formula  space group  case  method  remark  overall reaction energy per removed atom [eV]
bulk PbF₂ crystal  Fm-3m  etch reaction PbF2(s) + NH3(g) → PbF2(NH3)(g)  rev-vdW-DF2//r2SCAN+rVV10  only r2SCAN+rVV10 has a lab check's verdict  1.41
bulk SnF₄ crystal  I4/mmm  etch reaction SnF4(s) + 2 CO(g) → SnF4(CO)2(g)  HSE06-D3(BJ)//r2SCAN+rVV10  only r2SCAN+rVV10 has a lab check's verdict  1.26